Simulation summary

We ran rev-vdW-DF2 on Co/Si-terminated CoSi(100) with one Co atom 3.0 Å below the surface replaced by Ge (remark: metastable, as a structure with a displaced host atom lies over 1 eV lower) and found that its height of Ge relative to the top atomic plane of the clean surface is -2.74 Å, its shift of Ge from its lattice site is 0.34 Å, its nearest-neighbor Ge–Co distance is 2.41 Å, its nearest-neighbor Ge–Si distance is 2.50 Å, its partial charge on Ge from Bader analysis is 0.09 e and its largest host-lattice atomic displacement u_max is 0.53 Å. We ran rev-vdW-DF2 on Ge in place of one Al atom in the top plane of the Al/Sc-terminated Al3Sc(111) surface and found that its height of Ge relative to the top atomic plane of the clean surface is -0.02 Å, its shift of Ge from its lattice site is 0.02 Å, its nearest-neighbor Ge–Sc distance is 2.84 Å, its nearest-neighbor Ge–Al distance is 2.90 Å, its partial charge on Ge from Bader analysis is -1.04 e and its largest host-lattice atomic displacement u_max is 0.07 Å. We ran rev-vdW-DF2 on Ge in place of one Si atom in the top plane of the Si-terminated Mo3Si(110) surface and found that its height of Ge relative to the top atomic plane of the clean surface is 0.12 Å, its shift of Ge from its lattice site is 0.12 Å, its nearest-neighbor Ge–Mo distance is 2.64 Å, its partial charge on Ge from Bader analysis is -0.47 e and its largest host-lattice atomic displacement u_max is 0.03 Å. We ran rev-vdW-DF2 on the Si-terminated IrSi(011) surface with one Si atom at 2.7 Å depth replaced by Ge (axes b < a < c) and found that its height of Ge relative to the top atomic plane of the clean surface is -2.60 Å, its shift of Ge from its lattice site is 0.07 Å, its nearest-neighbor Ge–Ir distance is 2.45 Å, its nearest-neighbor Ge–Si distance is 2.80 Å, its partial charge on Ge from Bader analysis is 0.65 e and its largest host-lattice atomic displacement u_max is 0.20 Å. When Al/Ru-terminated RuAl(110) with one Al atom 2.1 Å below the surface replaced by Ge is calculated with rev-vdW-DF2, the height of Ge relative to the top atomic plane of the clean surface is -2.12 Å, the shift of Ge from its lattice site is 0.00 Å, the nearest-neighbor Ge–Ru distance is 2.54 Å, the nearest-neighbor Ge–Al distance is 3.02 Å, the partial charge on Ge from Bader analysis is 0.30 e and the largest host-lattice atomic displacement u_max is 0.06 Å. When Cu(100) with one Cu atom 5.4 Å below the surface replaced by Ge is calculated with rev-vdW-DF2, the height of Ge relative to the top atomic plane of the clean surface is -5.33 Å, the shift of Ge from its lattice site is 0.03 Å, the nearest-neighbor Ge–Cu distance is 2.57 Å, the partial charge on Ge from Bader analysis is 0.03 e and the largest host-lattice atomic displacement u_max is 0.08 Å.